Calculated properties

LAK on r2SCAN geometries run on amorphous InGaZnO₄, O atom (bonded to 1 In, 1 Ga and 2 Zn; 3.30 Å from the defect) at an O vacancy (charge +2; the missing O was bonded to 1 In and 2 Zn; nearest metals In at 2.2 Å, Zn at 2.4 Å, Zn at 2.5 Å, Ga at 2.7 Å and Ga at 2.8 Å) (remark: such values missed their lab check; a learned potential made the glass) finished: nuclear quadrupole coupling constant C_Q of ¹⁷O = -1.99 MHz